DFT results

DFT (PBE) gives ZrNb3B8 in P6/mmm a DOS near E$_F$ (about ±0.4 eV) of 0.305 states/eV per atom.
r2SCAN+rVV10 predicts that TaNbCo6 in Fm-3m has a DOS near E$_F$ (about ±0.4 eV) of 0.837 states/eV per atom.
SCAN predicts that a neutral K vacancy in ThCr2Si2-type KNi2Se2 in I4/mmm (25-atom cell) has a DOS near E$_F$ (about ±0.4 eV) of 1.095 states/eV per atom.
DFT (PBE) gives a neutral Li interstitial in Sn4Ge5Si5 in P1 (28-atom cell) (remark: doubtful) a DOS near E$_F$ (about ±0.4 eV) of 0.160 states/eV per atom.
DFT (PBEsol) gives niobium incorporated on the tantalum sublattice (site 2 of 2) in Ta$_4$VC$_5$ in No. 166 (substitution level 1/16) (remark: doubtful: the cells may differ in a second way, such as a distortion that only some of them made, so their differences needn't come from the stated change) a DOS near E$_F$ (about ±0.4 eV) of 0.356 states/eV per atom.
DFT (PBE) gives a neutral vanadium vacancy (next to 6 N) in V$_3$CN$_2$ in No. 164 (calculated in a cell of 24 atoms) a DOS near E$_F$ (about ±0.4 eV) of 0.649 states/eV per atom.
DFT (PBE) gives carbon incorporated on the nitrogen sublattice in TiMoN$_2$ in No. 187 (+0.8% equibiaxial strain parallel to (0001), C doping level 12.5%) a DOS near E$_F$ (about ±0.4 eV) of 0.385 states/eV per atom.
DFT (LDA) gives a neutral phosphorus vacancy (site 3 of 4) in Hf$_3$Si$_3$P$_8$ in No. 44 (calculated in a cell of 28 atoms) a DOS near E$_F$ (about ±0.4 eV) of 0.360 states/eV per atom.